Simulation summary

We ran r2SCAN+rVV10 on one Ne atom in non-crystalline La$_2$Si$_2$O$_7$ (at one cell's bottleneck, in a ring of 2 La, 3 Si and 5 O atoms, centred 0.88 Å from the nearest atom of the undisturbed glass, closest contact Ne to Si 2.48 Å, at the transition state) (remark: a learned potential made the glass; bonds of the glass change) and found that its harmonic vibrational frequency of the guest's highest mode with the glass atoms frozen is 310 cm^-1 and its 2nd largest harmonic wavenumber of the guest species with the host immobilized is 230 cm^-1.

We ran r2SCAN+rVV10 on one N2 molecule in non-crystalline TiO$_2$ (at one cell's lowest site, centred 1.77 Å from the nearest atom of the undisturbed glass, closest contact N to O 2.40 Å, at rest) (remark: a learned potential made the glass; bonds of the glass change) and found that its harmonic vibrational frequency of the guest's highest mode with the glass atoms frozen is 2500 cm^-1, its 2nd largest harmonic wavenumber of the guest species with the host immobilized is 280 cm^-1, its ω$_{harm}$ of the guest (3rd highest mode, fixed host) is 240 cm^-1, its 4th highest harmonic vibrational wavenumber of the guest in the rigid glass is 170 cm^-1, its 5th highest harmonic vibrational wavenumber of the guest in the rigid glass is 150 cm^-1 and its 6th highest harmonic vibrational wavenumber of the guest in the rigid glass is 100 cm^-1.